Simulation summary

When a substitutional rhenium impurity at the indium site in bixbyite In2O3 (In site with O coordination number 6 and average bond distance 2.18 Å, supercell moment 2 μB for charge +2, 3 μB for charge +1, metastable atomic arrangement for charge +2) is calculated with DD-r2SCAN, the E(+2/+1) - E_VBM is 2.11 eV and the E_CBM - E(+2/+1) is 1.41 eV. When interstitial tantalum in As2Se3 [C2/m, no. 12] is calculated with r2SCAN+rVV10 with HSE06 band edges (remark: a lower state may be missing; the guest may have taken a host atom's site; spin-orbit coupling matters here, and is left out; less sure for a partly filled d or f shell; a charge may not be stable; an unsure finite-size correction; this method missed its lab check), the E(+5/+4) - E_VBM is 0.07 eV and the E_CBM - E(+5/+4) is 0.99 eV.